We ran r²SCAN+rVV10 on ZrO2, tetragonal, S.G. P42/nmc, cation sites 3.12% Ba and 6.25% Nb (fully relaxed Zr29Nb2BaO64 supercell, one special quasi-random structure) (remark: the tetragonal cell is distorted, and is tetragonal only on average) and found that its average Bader charge per Nb atom is 2.84 e, its average Bader charge per Zr atom is 2.70 e, its average Bader charge per Ba atom is 1.54 e and its average Bader charge per O atom is -1.33 e.